Simulation summary

4-atom Ir cluster on α-cristobalite SiO2(101) with 4.9 F per 100 Å² (energetically preferred 3D or upright adsorption geometry) was studied in r²SCAN+rVV10, where its shortest Ir-Ir distance within the cluster equals 2.28 Å, its shortest distance to a surface O atom equals 2.09 Å, its net Bader charge on the cluster equals 0.05 e, its net Hirshfeld spin moment on the cluster equals 4.0 μB and its adhesion energy against the free cluster frozen in this shape (positive if bound) equals 1.01 eV. the reactant complex of the gas-phase abstraction MoH2Cp2 + CH3 → MoHCp2 + CH4 (doublet) was studied in ωB97M-V//ωB97X-D3(BJ) (remark: not checked against measurements), where its enthalpy at 298 K relative to the separated reactants equals -5.2 kJ/mol. Within PBEsol on r²SCAN+rVV10 geometries, anatase TiO2 with 2 N for O and 1 O vacancy in 16 formula units (lowest arrangement found, stress-free, space group Pm, the ideal anatase cell's axes a ≤ b) (remark: this method missed its lab check) is found to have an optical permittivity along a of 6.66, an optical permittivity along b of 6.71 and an optical permittivity along c of 6.35. An O atom (bonded to 1 Ga and 3 Zn; 3.62 Å from the defect) at interstitial H (charge +1; as a hydroxyl; nearest metals Zn at 2.3 Å, Zn at 2.4 Å, Zn at 2.4 Å, In at 2.5 Å and Zn at 2.6 Å) in In-Ga-Zn oxide (amorphous, 1:1:4 metal atomic ratio) was studied in LAK on r²SCAN geometries (remark: such values missed their lab check; a learned potential made the glass; includes a lasting rearrangement of the glass), where its quadrupole coupling C_Q of ¹⁷O equals -1.58 MHz. WI3(a) → WI2(a) + I(a) on the W(110) facet was studied in RPBE//rev-vdW-DF2 (remark: a bond is so stretched that an adsorbate may be little more than its pieces), where its activation barrier from the adsorbed reactant equals 0.27 eV. the gas-phase reaction ZrHCl3 → ZrHCl2 + Cl was studied in PBE0-D3(BJ) (remark: not checked against measurements), where its bond dissociation enthalpy at 298 K equals 493.1 kJ/mol and its reaction entropy at 298 K and 1 bar equals 144 J/(mol K). Within PBE0-D3(BJ)//ωB97X-D3(BJ), the gas-phase ion-pair formation e⁻ + HfCl4(PMe3) → HfCl4⁻ + PMe3⁺ + e⁻ (remark: not checked against measurements) is found to have a thermochemical threshold energy at 0 K of 7.58 eV. Within LAK on r²SCAN geometries, an O atom (bonded to 3 Ga; 2.66 Å from the defect) at an O vacancy holding one H (charge -1; as H on metal; the missing O was bonded to 4 Ga; nearest metals Ga at 1.2 Å, Ga at 1.5 Å, Ga at 3.2 Å, Ga at 3.4 Å and Ga at 3.4 Å) in Ga2O3 (amorphous) (remark: such values missed their lab check; a learned potential made the glass; metals trap two of the electrons, and in HSE06 such forms are almost never as stable as charge +1) is found to have a quadrupole coupling C_Q of ¹⁷O of 5.93 MHz.